Calculated properties

Q: What does CCSD(T)//ωB97X-D3(BJ) give for the reaction Ta(NH2)(g) → Ta(g) + NH2(g) (remark: not checked against measurements; an atom's spin-orbit lowering may be too small)?
A: The bond dissociation energy at 0 K is 3.90 eV.

Q: What does ωB97M-V//PBE0-D3(BJ) give for gaseous Rh(OAc)3?
A: The ground-state spin multiplicity is 1.

Q: What does detailed balance with unit sticking on r2SCAN+rVV10//rev-vdW-DF2 give for ZnF2(ads) on Rh(111) (remark: the same calculation in rev-vdW-DF2 missed its lab check on binding energies; some starts fell apart, so it may be short-lived; the slab's lower magnetic state isn't used)?
A: The log10 of the desorption rate constant in s⁻¹ (200 °C) is -2.8, the log10 of the desorption rate constant in s⁻¹ (300 °C) is 0.2 and the log10 of the desorption rate constant in s⁻¹ (400 °C) is 2.3.

Q: What does r2SCAN with semicore states give for an O atom (bonded to 3 Ga at 1.88 to 1.98 Å) in non-crystalline Ga2O3 (defect-free quenched configuration #4) (remark: such values missed their lab check; a learned potential made the glass)?
A: The quadrupole coupling C_Q of ¹⁷O is 6.73 MHz.

Task: estimate the r2SCAN ΔSCF result for an O atom (neighbours Ga at 1.95 Å (which has 5 O), Zn at 2.02 Å (5 O), Zn at 2.04 Å (4 O), In at 2.25 Å (5 O)) in melt-quenched amorphous InGaZnO4 (quench rate 270 K/ps) (defect-free quenched configuration #5) (remark: not checked against measurements; a learned potential made the glass).
Answer: core-level O 1s binding-energy shift (relative to its element's mean in the defect-free film) -0.17 eV

Q: What does r2SCAN+rVV10 give for Ni_6 on the (101) face of α-cristobalite SiO2, single silanol number 4.9 OH/nm² (energetically preferred 3D or upright adsorption geometry) (remark: may include a change of the surface itself)?
A: The shortest Ni-Ni distance within the cluster is 2.26 Å, the shortest distance to a surface O atom is 2.01 Å, the net Bader charge on the cluster is 0.12 e, the net Hirshfeld spin moment on the cluster is 6.0 μB and the adhesion energy against the free cluster frozen in this shape (positive if bound) is 2.15 eV.

Task: estimate the r2SCAN with HSE06 band edges result for fluorine at an interstitial site in rhombohedral TiBaO3 (space group No. 160) (remark: a lower state may be missing; the host's gap is unsure; the carriers probably lie mostly on the host's atoms; the guest may have taken a host atom's site).
Answer: transition level above valence band (+2/+1) 0.86 eV and transition level below conduction band (+2/+1) 3.10 eV

Q: What does r2SCAN with HSE06 band edges give for beryllium incorporated on the lead sublattice in ZrPbO3 (space group No. 55) (at the 4g position with 4 O nearest neighbors at 2.50 Å on average, using the elemental phases as reservoirs) (remark: a lower state may be missing; not checked against measurements)?
A: The formation energy with Fermi level in mid gap is -1.97 eV and the most stable charge with Fermi level in mid gap is 0.00 e.

Q: What does GGA-PBEsol give for a random distribution of Ru on the Al sublattice of Al3Ru2 (space group No. 139) (3.0 defects per 100 lattice sites, i.e. 5% of the Al sublattice)?
A: The root-mean-square displacement of the atoms from their lattice sites is 0.05 Å and the largest principal strain against the perfect crystal at equal volume (in any cell, uncertain by up to 2 points) is 1.3 %.

Task: estimate the ωB97M-V//ωB97X-D3(BJ) result for the gas-phase silylation Rh(acac)3 + SiH4 → Rh(SiH3)(acac)2 + Hacac (Hacac: acetylacetone (enol), acac: acetylacetonate) (remark: not checked against measurements).
Answer: reaction enthalpy at 298 K -1.3 kJ/mol, Gibbs energy of reaction at 100 °C and 1 bar -28.0 kJ/mol, Gibbs energy of reaction at 200 °C and 1 bar -35.7 kJ/mol, Gibbs energy of reaction at 300 °C and 1 bar -43.4 kJ/mol and Gibbs energy of reaction at 400 °C and 1 bar -51.2 kJ/mol

Q: What does scalar-relativistic CCSD(T) give for a single gas-phase pair of neutral Na and Zr atoms (lowest-lying state found, central collision (b = 0), energy in the centre-of-mass frame) (remark: not checked against measurements; less sure, as one determinant describes the pair poorly)?
A: The distance of closest approach (at 1 eV) is 2.217 Å and the distance of closest approach (at 3 eV) is 1.910 Å.

Task: estimate the r2SCAN + T-matrix and Boltzmann transport result for Hf on Si's site in zinc-blende GeSi (space group F-43m) (ordered model, neutral, 1e20 defects/cm³) (remark: this method missed its lab check; the real, disordered material conducts heat much less well).
Answer: mean phonon-defect scattering rate (0.5 THz) 0.11 ns⁻¹, mean phonon-defect scattering rate (1 THz) 2.6 ns⁻¹, mean phonon-defect scattering rate (1.5 THz) 91 ns⁻¹, mean phonon-defect scattering rate (2 THz) 140 ns⁻¹, mean phonon-defect scattering rate (3 THz) 140 ns⁻¹ and mean phonon-defect scattering rate (4 THz) 91 ns⁻¹